Simulation summary

HSE06 on r2SCAN geometries predicts that an O atom (bonded to 1 Ga and 3 Zn; 3.37 Å from the defect) at interstitial H (charge +1; as a hydroxyl; nearest metals Ga at 2.2 Å, Ga at 2.4 Å, Zn at 2.5 Å, Zn at 2.7 Å and Zn at 2.9 Å) in amorphous Ga-Zn oxide (Ga:Zn = 1:2) (remark: such values missed their lab check; a learned potential made the glass) has a C_Q (e²qQ/h) of ¹⁷O of -0.93 MHz. r2SCAN gives an O atom (bonded to 1 In and 3 Zn; 3.12 Å from the defect) at an O vacancy holding one H (charge +1; as H on metal; the missing O was bonded to 1 In and 2 Zn; nearest metals Zn at 1.8 Å, Zn at 1.9 Å, In at 2.4 Å, In at 3.4 Å and Zn at 3.5 Å) in amorphous indium zinc oxide with an atomic In:Zn ratio of 1:1 (remark: such values missed their lab check; a learned potential made the glass) a C_Q (e²qQ/h) of ¹⁷O of -2.36 MHz and a ηQ of 0.16. r2SCAN with semicore states gives an O atom (bonded to 1 In and 2 Ga at 1.85 to 2.32 Å) in amorphous In-Ga-Zn-O (In:Ga:Zn = 3:2:1) (quenched, defect-free, sample ID 6) (remark: such values missed their lab check; a learned potential made the glass; the sign means little, as η is near 1) a C_Q (e²qQ/h) of ¹⁷O of 4.79 MHz. HSE06 on r2SCAN geometries predicts that an O atom (bonded to 3 In and 1 Zn; to 2 In and 2 Zn without the defect; 2.63 Å from the defect) at interstitial H (charge -1; as H on metal; nearest metals Zn at 1.9 Å, In at 1.9 Å, Zn at 1.9 Å, Zn at 3.2 Å and Zn at 3.2 Å) in amorphous indium zinc oxide with an atomic In:Zn ratio of 1:2 (remark: such values missed their lab check; a learned potential made the glass; usually not the lowest form at this charge; includes a lasting rearrangement of the glass) has a C_Q (e²qQ/h) of ¹⁷O of 2.11 MHz. r2SCAN with semicore states predicts that an O atom (bonded to 1 In, 1 Ga and 2 Zn at 1.88 to 2.18 Å) in amorphous In-Ga-Zn oxide (In:Ga:Zn = 1:3:6) (defect-free, quenched sample 5) (remark: such values missed their lab check; a learned potential made the glass) has a C_Q (e²qQ/h) of ¹⁷O of 2.29 MHz. HSE06 on r2SCAN geometries predicts that an O atom (bonded to 1 Ga and 2 Zn; 3.38 Å from the defect) at interstitial H (charge -1; as H on metal; nearest metals Zn at 1.6 Å, Zn at 1.7 Å, Zn at 2.5 Å, Zn at 3.0 Å and Ga at 3.0 Å) in amorphous gallium zinc oxide with an atomic Ga:Zn ratio of 1:5 (remark: such values missed their lab check; a learned potential made the glass; usually not the lowest form at this charge; includes a lasting rearrangement of the glass) has a C_Q (e²qQ/h) of ¹⁷O of 4.33 MHz. LAK on r2SCAN geometries gives an O atom (bonded to 3 In; 2.91 Å from the defect) at an O vacancy with one H 4.1 Å away (charge +1; as H on metal; the missing O was bonded to 4 In; the metals nearest to the vacant site are In at 2.2 Å, In at 2.3 Å, In at 2.5 Å, In at 2.7 Å and Zn at 2.9 Å) in amorphous indium zinc oxide with an atomic In:Zn ratio of 5:1 (remark: such values missed their lab check; a learned potential made the glass) a C_Q (e²qQ/h) of ¹⁷O of 5.62 MHz. HSE06 on r2SCAN geometries gives an O atom (bonded to 2 In and 2 Ga; 3.84 Å from the defect) at an O vacancy holding two H (charge +2; as one H on metal and a hydroxyl; the missing O was bonded to 3 Ga; nearest metals Ga at 1.9 Å, Ga at 1.9 Å, Ga at 3.1 Å, Ga at 3.8 Å and Ga at 3.9 Å) in amorphous indium gallium oxide with an atomic In:Ga ratio of 1:5 (remark: such values missed their lab check; a learned potential made the glass) a C_Q (e²qQ/h) of ¹⁷O of 2.79 MHz. HSE06 on r2SCAN geometries gives an O atom (bonded to 1 In and 2 Ga; 2.62 Å from the defect) at interstitial H (charge -1; as a hydroxyl; nearest metals Ga at 2.3 Å, Zn at 2.5 Å, In at 2.6 Å, Ga at 3.1 Å and In at 3.1 Å) in amorphous In-Ga-Zn-O (In:Ga:Zn = 2:3:1) (remark: such values missed their lab check; a learned potential made the glass; metals trap two of the electrons, and in HSE06 such forms are almost never as stable as charge +1; includes a lasting rearrangement of the glass) a C_Q (e²qQ/h) of ¹⁷O of 6.12 MHz. LAK on r2SCAN geometries predicts that an O atom (bonded to 2 In and 1 Zn; 3.90 Å from the defect) at an O vacancy (charge 0; the missing O was bonded to 4 In; nearest metals In at 1.8 Å, In at 1.9 Å, In at 1.9 Å, In at 3.6 Å and In at 3.7 Å) in amorphous In-Ga-Zn oxide (In:Ga:Zn = 5:1:3) (remark: such values missed their lab check; a learned potential made the glass) has a C_Q (e²qQ/h) of ¹⁷O of 3.54 MHz. r2SCAN predicts that an O atom (bonded to 3 Ga; 3.26 Å from the defect) at interstitial H (charge -1; as a hydroxyl; nearest metals Ga at 2.4 Å, Ga at 2.4 Å, Ga at 2.6 Å, Ga at 2.6 Å and Ga at 2.6 Å) in amorphous Ga₂O₃ (remark: such values missed their lab check; a learned potential made the glass; metals trap two of the electrons; includes a lasting rearrangement of the glass) has a C_Q (e²qQ/h) of ¹⁷O of 5.17 MHz and a ηQ of 0.25. r2SCAN gives an O atom (bonded to 2 In and 3 Zn; to 2 In and 2 Zn without the defect; 3.20 Å from the defect) at an O vacancy (charge +2; the missing O was bonded to 2 In and 2 Zn; nearest metals Zn at 2.3 Å, Zn at 2.4 Å, In at 2.4 Å, In at 2.7 Å and Zn at 2.9 Å) in amorphous indium zinc oxide with an atomic In:Zn ratio of 1:5 (remark: such values missed their lab check; a learned potential made the glass) a C_Q (e²qQ/h) of ¹⁷O of -2.41 MHz and a ηQ of 0.43.